BaPt4Pd8 in C2/m by r²SCAN => N(E) within ~0.4 eV of E_F 1.143 states/eV per atom